| compound | system | functional | remark | residual energy change ΔE (relaxed slab and departed species at rest minus unperturbed slab and free projectile) [eV] |
|---|---|---|---|---|
| (100)-oriented silicon with 16.9 × 10¹⁴ fluorine atoms/cm² added to its bare p(2×2) asymmetric-dimer surface | one impact of a neutral 25 eV Ar atom, vertical incidence, aimed 0.1 Å from the highest Si, line passing 1.43 Å from an F at z = +0.7 Å and 1.53 Å from an F at z = +0.7 Å (z up from the top), slab 0 K | PBEsol on r²SCAN geometries | not checked against measurements; one trajectory, not a mean | 4.05 |